Computed values

Compound; Symmetry; Case; Functional; Remark; Result
C10H4Bi2S2; P21/c; -; r²SCAN+D3(BJ); -; "shortest distance from S to its first shell of neighbours 1.707 Å; longest distance from S to its first shell of neighbours 1.742 Å"
KAuCdS2; P2/c; +1% uniaxial strain along [100]; DFT-HSE06; doubtful: two programs disagree under PBEsol; shortest distance from S to its first shell of neighbours 2.309 Å
Cu2V2Se3S3; Pm; -; r²SCAN+D3(BJ); -; "shortest distance from S to its first shell of neighbours 2.296 Å; longest distance from S to its first shell of neighbours 2.390 Å"
PbCdSn4S6; P2/m; -; DFT-r2SCAN; -; "shortest distance from S to its first shell of neighbours 2.739 Å; longest distance from S to its first shell of neighbours 3.107 Å"
HfS6VZr; P3m1, #156; +2.25% shear strain between [11-20] and [1-100]; rev-vdW-DF2; doubtful: the cells may differ in a second way, such as a distortion that only some of them made, so their differences needn't come from the stated change; shortest distance from S to its first shell of neighbours 2.409 Å
Cu3S4Sb; P-43m, #215; -1% biaxial strain in the (110) plane; DFT-r2SCAN; doubtful: the cells may differ in a second way, such as a distortion that only some of them made, so their differences needn't come from the stated change; shortest distance from S to its first shell of neighbours 2.386 Å
VFe5S8; Pm; -; DFT-r2SCAN; -; "shortest distance from S to its first shell of neighbours 2.123 Å; longest distance from S to its first shell of neighbours 2.409 Å"
S2Sb; C2/m, #12; -; r²SCAN+D3(BJ); -; "shortest distance from S to its first shell of neighbours 2.060 Å; longest distance from S to its first shell of neighbours 2.737 Å"
In3La2S6Y; C2/m, #12; -; DFT-HSE06; -; "shortest distance from S to its first shell of neighbours 2.755 Å; longest distance from S to its first shell of neighbours 3.352 Å"
STe; P1, #1; at 2 GPa; DFT-PBEsol; doubtful; shortest distance from S to its first shell of neighbours 2.104 Å
NbSn2Se2S4; C2/m; -; r²SCAN+D3(BJ); -; "shortest distance from S to its first shell of neighbours 2.507 Å; longest distance from S to its first shell of neighbours 2.633 Å"
Nb3S7TeW; Pm, #6; -; r²SCAN+rVV10; -; "shortest distance from S to its first shell of neighbours 2.397 Å; longest distance from S to its first shell of neighbours 2.493 Å"